Computed values

Q: What does DFT-HSE06 give for interstitial Si in 4H-silicon carbide (polytype 4H, defect charge +3, total spin 1/2, point group close to C3v) (remark: this charge is never the stable one)?
A: The net spin on all the C atoms is 0.40 electrons and the net spin on all the Si atoms is 0.60 electrons.